## Ge(110) surface with each topmost Ge atom bonded to one H atom, etch step (*Ge)(*GeH)2Ge(OH) + H2O(g) → (*GeH)2Ge(OH)2 + *GeH (H2O breaking the Ge-Ge back bond), simulation cell of 1.36 nm²
HSE06-D3(BJ)//r2SCAN+rVV10 results
remark: its k-points omit Γ, so the gap may be too wide
calculated gap of the thin slab with its surface states (before the step): 2.47 eV
highest occupied level of the slab (before the step, relative to vacuum): -5.30 eV
lowest unoccupied level of the slab (before the step, relative to vacuum): -2.83 eV
calculated gap of the thin slab with its surface states (with the products adsorbed): 2.49 eV

## Si(100)-(2×1):F with one F per dimer atom, etch step F2(g) → F (on a further Si) + F (on the site's neighbour Ge and the site's own Si), with the surface's Ge-Si (the named bond) parted (the first reaction of F2 near the Si-Ge back bond of (*Ge)2(*GeF)SiF; Ge in place of three of the site's Si neighbours), simulation cell of 1.18 nm²
HSE06-D3(BJ)//r2SCAN+rVV10 results
remark: its k-points omit Γ, so the gap may be too wide
calculated gap of the thin slab with its surface states (before the step): 1.89 eV
highest occupied level of the slab (before the step, relative to vacuum): -7.17 eV
lowest unoccupied level of the slab (before the step, relative to vacuum): -5.28 eV
calculated gap of the thin slab with its surface states (with the products adsorbed): 1.53 eV